RbErS2 [R-3m] / PBEsol+SOC / net magnetization: 0.72 Bohr magnetons per atom
Co4Fe3Ni [P-4m2] / HSE06 / net magnetization: 2.07 Bohr magnetons per atom
CrRuFe2 [P4/mmm], +0.8% [110] uniaxial strain / BEEF-vdW (remark: doubtful) / net magnetization: 0.64 Bohr magnetons per atom
Sr2FeTaO6 [Fm-3m] / HSE06 / net magnetization: 0.50 Bohr magnetons per atom
MnCo2Pb [Fm-3m], -0.75% [001] uniaxial strain / PBEsol+SOC / net magnetization: 1.27 Bohr magnetons per atom
Mg3ErTe4 [Cmmm] / PBEsol / net magnetization: 0.29 Bohr magnetons per atom
Co3Ni [R-3m], (0001) in-plane biaxial strain of +1.5% / OFR2 / net magnetization: 1.43 Bohr magnetons per atom
Cs2FeF6 [P-3m1], ferromagnetic (10-10) planes stacked antiferromagnetically / HSE12s / net magnetization: 0.11 Bohr magnetons per atom
C8H28F6N2O4V2 [P-1], pressure: 1 GPa / DD-r2SCANH / net magnetization: 0.04 Bohr magnetons per atom
Fe2TeS6 [P4_2/mnm], pressure: 20 GPa / AM05 / net magnetization: 0.26 Bohr magnetons per atom
D019 MoCo3 [P6_3/mmc] / mBEEF / net magnetization: 0.42 Bohr magnetons per atom
La2Fe4RhB4 [Fmmm] / mBEEF / net magnetization: 0.32 Bohr magnetons per atom
Sr3Cu2Fe2O5S2 [I4/mmm], (001) in-plane biaxial strain of +2% / r²SCAN / net magnetization: 0.68 Bohr magnetons per atom
Na2RuBr6 [R-3], keeping the Ag2RuBr6 lattice / rev-vdW-DF2 / net magnetization: 0.22 Bohr magnetons per atom
Mn5Ga [Cmmm] / TM / net magnetization: 0.60 Bohr magnetons per atom
beta-O [R-3m] / OFR2 / net magnetization: 1.00 Bohr magnetons per atom